At the GGA-PBEsol level, Bi_Sc (next to 3 Si and 3 Te) in Sc₈Si₃Te₄Se (space group R3̄m) (1 in 16) shows a density of electronic states g(E) within roughly 0.4 eV on either side of the Fermi level of 0.338 states/eV per atom.
At the HSE06 level, Ge_Bi in BiCaS₂Cl (space group C2/m) (1 in 6) (remark: doubtful) shows a calculated maximum gap around the Fermi energy of 1.424 eV.
At the r²SCAN level, ordered ZnSe₀.₂₅Te₀.₅S₀.₂₅ (space group Cm) shows a speed of sound (shear waves, polycrystal) of 2.297 km s⁻¹ and a θ_D from elastic constants of 262.8 K.
According to MS2, the Sn₃Pb₃SeTe₅(110) surface (space group P2/m) (3.9 Å film) has a work function of 4.18 eV.
At the PET-OMat-S (machine-learned potential) level, AuAg₂Ca₃PSb₂ (space group Amm2) shows an average volume per atom of 23.7 Å³/atom.
According to LDA, MoCuO₄-III (remark: not the ground state) has a maximum site-projected spin moment of 0.590 μB.
According to HSE06, SnNaF₂Br (space group P2₁/m) has a calculated energy band gap of 4.12 eV.
At the GGA-PBEsol level, AgLaCaTe₃ (space group P2₁/m) shows a compression modulus of 40 GPa.
According to r²SCAN, SrBa₂B₂O₆ (space group C2/m) has an electron effective mass m* of 0.65 mₑ.
According to PET-MAD-S 1.6 (machine-learned potential), a neutral B interstitial in TiTaCN (space group R3m) (28-atom cell, from the pure elements) has a formation energy E_f of 3.32 eV.
At the r2SCAN-L level, Sb_Mg (site 1 of 2) in ordered Mg₀.₇₅Cd₀.₂₅O (space group Pmn2₁) (1 in 12) (remark: doubtful: it includes the strain energy of another functional's geometry) shows an energy of substitution of 5.56 eV.
At the r2SCAN+D3(BJ) level, PdTaTe₂ (space group P2₁/c) shows an E_f of -0.39 eV/atom.